Calculated properties

[PBE] lanthanum ferrite [No. 74]: net magnetization = 0.61 μB/atom; vs experiment: LaFeO3 (orthorhombic perovskite, Pnma): saturation moment per atom = 0.0088 μB (single crystal, in a saturating field, weak ferromagnetic moment of canted antiferromagnet)
[TPSS] Mn2Co3Ni3 [No. 115]: net magnetization = 1.36 μB/atom